Calculated properties

Compound & Space group & System & Functional & Result \\
\hline
NaSbF6 & Fm-3m & +1.6% uniaxial strain along [110] & GGA-PBE & CBM effective mass 0.91 m_e \\
WTeO$_6$ & P4/mmm & at 10 GPa & r²SCAN & volume per atom 12.9 Å³/atom \\